Calculated properties

a-YO₁.₂₉N₀.₁₄/4H-SiC | r2SCAN (remark: a learned potential made the glass) | gate insulator density ρ_ins 4.941 g/cm³ | relative permittivity of the insulating film at optical frequencies 4.064
a-Ta₀.₇Ca₀.₃O₂.₀₅/monolayer WS₂ | r2SCAN (remark: a learned potential made the glass; this method failed its lab check) | gate insulator density ρ_ins 6.231 g/cm³ | relative permittivity of the insulating film at optical frequencies 3.615